We ran DFT-LDA on GaAlAsSb [P3m1] and found that its lowest zone-center optical phonon frequency (negative if imaginary) is 49.29 cm-1.
When Li4CdP2 [R-3m] is calculated with GGA-PBE, the lowest zone-center optical phonon frequency (negative if imaginary) is 56.19 cm-1.
When Co2SbAsS2 [P21] is calculated with PET-OMat-S (machine-learned potential), the lowest zone-center optical phonon frequency (negative if imaginary) is 111.3 cm-1.
When Ca2F3Cl [R3m] is calculated with GGA-PBE, the lowest zone-center optical phonon frequency (negative if imaginary) is 94.14 cm-1.
When ordered Zr0.5Ti0.5S [P4mm] is calculated with PET-OMat-S (machine-learned potential), the lowest zone-center optical phonon frequency (negative if imaginary) is 29.61 cm-1.
We ran PET-OMat-S (machine-learned potential) on TaW3Mo [Fmm2] and found that its lowest zone-center optical phonon frequency (negative if imaginary) is 73.88 cm-1.
When Ti2AgCu [P4mm] is calculated with EAM (force field) (remark: doubtful: it relaxed to a cell whose proportions differ from the given one's by over 8%), the lowest zone-center optical phonon frequency (negative if imaginary) is 128.7 cm-1.
We ran MACE-MPA-0+D3(BJ) (machine-learned potential) on NbSeSBr2 [C2/m] and found that its lowest zone-center optical phonon frequency (negative if imaginary) is 64.71 cm-1.
When Ti3Pt3Ge2Si [I-4m2] is calculated with GGA-PBE, the lowest zone-center optical phonon frequency (negative if imaginary) is 88.27 cm-1.
When Sn3ZnO4 [Pmm2] is calculated with DFT-LDA, the lowest zone-center optical phonon frequency (negative if imaginary) is 65.13 cm-1.
When ordered InSe0.75S0.25 [Cm] is calculated with PET-MAD-S 1.6+D3(BJ) (machine-learned potential), the lowest zone-center optical phonon frequency (negative if imaginary) is 37.41 cm-1.
We ran PET-MAD-S 1.6 (machine-learned potential) on Zr3CN2 [Immm] and found that its lowest zone-center optical phonon frequency (negative if imaginary) is 165.7 cm-1.
When ScInO3 [R3c] is calculated with MACE-MPA-0 (machine-learned potential), the lowest zone-center optical phonon frequency (negative if imaginary) is 135.2 cm-1.
We ran SevenNet-l3i5 (machine-learned potential) on Ag2GaAlO4 [P-3m1] and found that its lowest zone-center optical phonon frequency (negative if imaginary) is 41.18 cm-1.
When MnRuP2 [P21/m] is calculated with PET-OMat-S (machine-learned potential), the lowest zone-center optical phonon frequency (negative if imaginary) is 119.7 cm-1.
We ran GGA-PBE on W2GeSi3 [P4mm] and found that its lowest zone-center optical phonon frequency (negative if imaginary) is 127.5 cm-1.